First-principles data

The (010) surface plane of MnFe2Co8Ni in Cmm2 (5.2 Å thick) was studied in GGA-PBEsol, where its net magnetic moment μ equals 2.0 Bohr magnetons per atom. A sheet of InSiTe3 was studied in GGA-PBEsol, where its effective mass of electrons equals 0.30 mₑ. The (100) surface plane of SrPt2ZnGe in I-4m2 (10.8 Å thick) was studied in r2SCAN+SOC, where its work function equals 3.9 eV. The (010) surface of Li2NbO3 in C2/m (8.8 Å film) was studied in r2SCAN+D3(BJ)-ATM, where its surface energy σ equals 2.0 J/m^2.